Calculated properties

## rhombohedral Mg2Cd2SeTe3 in R3m
r2SCAN meta-GGA results
volume: 32.7 Å³ per atom

## tetragonal ZnIrMo in P4mm
AM05 results
volume: 14.2 Å³ per atom

## Cd2Zn2SSe3 in P3m1
PET-OMAD-S (machine-learned potential) results
volume: 24.4 Å³ per atom

## orthorhombic Ga3AgSc2 in Pmm2, at 8 GPa
vdW-DF3-opt1 results
volume: 16.3 Å³ per atom

## rhombohedral Ga3InMg2O8 in R-3m
DFT (PBEsol) results
volume: 11.0 Å³ per atom

## InAl3P3N in P3m1
MACE-MPA-0 (machine-learned potential) results
volume: 19.5 Å³ per atom

## Co4P4Se3S in R3
r2SCAN meta-GGA results
volume: 14.2 Å³ per atom

## rhombohedral PtV3Hf2 in R-3m, ε_[0001] = +0.75%, uniaxial
HSE06 hybrid DFT results
volume: 16.2 Å³ per atom